First-principles data

| crystal | symmetry | case | method | G/A (ballistic) across (0001) [×10¹⁵ S/m²] | G/A (ballistic) across (101̄0) [×10¹⁵ S/m²] | G/A (ballistic) across (112̄0) [×10¹⁵ S/m²] | G/A (ballistic) across (101̄1) [×10¹⁵ S/m²] |
|---|---|---|---|---|---|---|---|
| HfCu2P2 | P-3m1 | r2SCAN structure | r2SCAN + SOC | 0.182 | 0.145 | 0.141 | 0.151 |